Calculated properties

AlB2-type VB₂ [P6/mmm]
functional: LAK
density of states within about 0.2 eV of the Fermi level: 0.388 states/eV per atom
mean Fermi velocity: 5.079 10⁵ m/s

blue gold (In₂Au), ε_biax = +3% in the (110) plane
functional: LDA
density of states within about 0.2 eV of the Fermi level: 0.344 states/eV per atom
mean Fermi velocity: 11.24 10⁵ m/s
energy relative to the unstrained cell: 12.15 meV/atom
mean in-plane stress, positive in tension: 2.851 GPa